DFT results

| Compound | Space group | Method | Change in cohesive energy on going from DFT to diffusion QMC [eV atom⁻¹] |
|---|---|---|---|
| forsterite (Mg2SiO4) | Pnma | diffusion Monte Carlo on cohesion (with LDA's fixed nodes, against r²SCAN) | -0.01 |